Computed values

| crystal | symmetry | system | functional | remark | result |
|---|---|---|---|---|---|
| Hf2Ni | I4/mcm | - | hybrid DFT (HSE06) | - | density of states N(E) averaged over approximately EF ± 0.2 eV 0.421 states/eV per atom |
| Ti3Pt | Pm-3n | - | DFT (PBEsol) | - | density of states N(E) averaged over approximately EF ± 0.2 eV 1.228 states/eV per atom |
| In3NAsSb | P3m1 | -0.5% axial strain in the [1-100] direction | HSE12 | - | density of states N(E) averaged over approximately EF ± 0.2 eV 0.127 states/eV per atom |
| MoRu | Pm-3m | - | hybrid DFT (HSE06) | doubtful | density of states N(E) averaged over approximately EF ± 0.2 eV 0.805 states/eV per atom; spin polarisation in the vicinity of the Fermi level 31.82 %; largest local magnetic moment (spin contribution) 0.756 Bohr magnetons |
| ZnSnAsSb | R3m | - | optB88-vdW | - | density of states N(E) averaged over approximately EF ± 0.2 eV 0.058 states/eV per atom |
| Ba2CaRuSe6 | I4/m | - | DFT-LDA | - | density of states N(E) averaged over approximately EF ± 0.2 eV 0.797 states/eV per atom; largest local magnetic moment (spin contribution) 0.000 Bohr magnetons |
| AlCoRhNi | Pmmm | - | DFT-LDA | - | density of states N(E) averaged over approximately EF ± 0.2 eV 1.414 states/eV per atom; average Fermi velocity 2.244 10⁵ m/s; spin polarisation in the vicinity of the Fermi level -22.04 %; largest local magnetic moment (spin contribution) 1.032 Bohr magnetons |
| Ba2Zn3Ga | Pmm2 | - | hybrid DFT (HSE06) | - | density of states N(E) averaged over approximately EF ± 0.2 eV 0.667 states/eV per atom |
| Ni3In2Ge | P6/mmm | -1.6% biaxial strain in the (11-20) plane | DFT (PBEsol) | - | density of states N(E) averaged over approximately EF ± 0.2 eV 0.557 states/eV per atom; E(ε) − E(0) 5.214 meV/atom; average of the two in-plane principal stresses (tension taken as positive) -3.236 GPa |
| WNi2Al | P4/mmm | - | DFT (PBEsol) | - | density of states N(E) averaged over approximately EF ± 0.2 eV 0.882 states/eV per atom; average Fermi velocity 3.559 10⁵ m/s; Voigt–Reuss–Hill shear modulus 95.32 GPa; VRH-averaged elastic modulus E 250.2 GPa; second-order elastic constant C11 343.6 GPa; second-order elastic constant C12 146.9 GPa |
| Sr2AuIn3 | Cm | - | hybrid DFT (HSE06) | - | density of states N(E) averaged over approximately EF ± 0.2 eV 0.374 states/eV per atom |
| TaNi2Ag | P4/mmm | on the lattice of VNi2Ag | r2SCAN+rVV10 | - | density of states N(E) averaged over approximately EF ± 0.2 eV 0.643 states/eV per atom |